Simulation summary

compound & space group & system & theory & result \\
\hline
monoclinic ZrZnO$_{3}$ & C2/m, monoclinic & - & r²SCAN+D3(BJ) & volume 13.2 Å³ per atom \\
α-Rh$_{2}$O$_{3}$(0001) surface & - & 14.0 Å film & r²SCAN+D3(BJ) & ionization energy 5.09 eV \\